First-principles data

r2SCAN+rVV10 predicts that Hf3Rh4Cd2 (space group I4/mmm) has a density ρ of 12.55 g/cc, a formation energy with respect to competing phases of 7 meV/atom, an E_coh of 5.85 eV per atom and a DOS at EF of 0.45 per eV per atom.
HSE06+D3 gives thallium scandium selenide (TlScSe2) (space group R-3m) a formation energy of -1.45 eV per atom.
DFT-r2SCAN gives intermetallic Rh2In2Sn (space group Immm) a net spin moment of 0.00 μ_B/atom.
DFT-r2SCAN predicts that intermetallic Au2Cd2Pb (space group I4/mmm) has a density ρ of 12.58 g/cc, an E_coh of 2.44 eV per atom and a DOS at EF of 0.348 per eV per atom.
DFT-HSE06 gives half-Heusler HfRhSb a theoretical direct band gap of 2.22 eV.
r2SCAN predicts that ZnTe with 1% CdTe, doped with 10^17.5 cm⁻³ As, grown at 950 °C with anion share 0.5 (remark: an upper limit) has a log10 of the compensating charge density in cm⁻³ of 12.
r2SCAN+rVV10 gives the intermetallic YbPtBi(110) surface (space group F-43m) a surface energy of 1.12 J m-2.
DFT-r2SCAN gives lithium magnesium gallium oxide (Li3Mg2Ga3O8) (space group R-3m) a formation energy of -2.38 eV per atom.